First-principles data

CrMo3C2N2 (space group P-6m2), neutral N-on-C antisite, 32-atom cell by PBEsol → mean outward shift of the defect site's first shell of neighbours 0.004 Å, largest shift of a host atom 0.025 Å
zinc-blende CdTe (space group F4̄3m), neutral missing tellurium atom, 32-atom simulation cell by r²SCAN → mean outward shift of the defect site's first shell of neighbours -0.124 Å, largest shift of a host atom 0.914 Å
ordered W₀.₁₂₅Mo₀.₈₇₅N (space group Cm), neutral missing molybdenum atom (site 3 of 5), 32-atom simulation cell by PBE → mean outward shift of the defect site's first shell of neighbours -0.006 Å, largest shift of a host atom 0.168 Å
Sn2S3Te (space group Ima2), neutral S vacancy (site 2 of 2), 24-atom cell by r²SCAN → mean outward shift of the defect site's first shell of neighbours 0.132 Å, largest shift of a host atom 0.533 Å
HfSi₅N₈ (space group I4̄), neutral missing nitrogen atom (next to 3 Si), 28-atom simulation cell by PBEsol → mean outward shift of the defect site's first shell of neighbours -0.011 Å, largest shift of a host atom 0.186 Å
intermetallic La₂Pt₃Pd₃ (space group P4̄m2), neutral missing platinum atom (next to 4 La, 4 Pd and 4 Pt), 32-atom simulation cell by LDA → mean outward shift of the defect site's first shell of neighbours -0.011 Å, largest shift of a host atom 0.085 Å
W2S3Se (space group P3m1), neutral W vacancy (site 2 of 4), 36-atom cell by PBE+D3(BJ) → mean outward shift of the defect site's first shell of neighbours -0.032 Å, largest shift of a host atom 0.121 Å
In₆P₃As₂Sb (space group P4̄m2), neutral antisite antimony on the arsenic sublattice, 24-atom simulation cell by PBEsol → mean outward shift of the defect site's first shell of neighbours 0.120 Å, largest shift of a host atom 0.123 Å